First-principles data

formula; space group; case; functional; calculated energy band gap [eV]
Tl3GeF7; P4/mbm, no. 127; (001) plane strained biaxially by +1.6%; DFT-LDA; 3.36
WTe3O12; Pm, no. 6; in the unit cell of WMo3O12; HSEsol; 0.00